{"compound": "Mg3CdTe4", "space_group": "P-43m, No. 215", "system": "oxygen at an interstitial site, ordered alloy", "method": "r2SCAN+rVV10", "Bader charge of the O atom (defect charge +1) [e]": -1.40, "Bader charge of the O atom (defect charge 0) [e]": -1.41, "Bader charge of the O atom (defect charge -2) [e]": -1.67}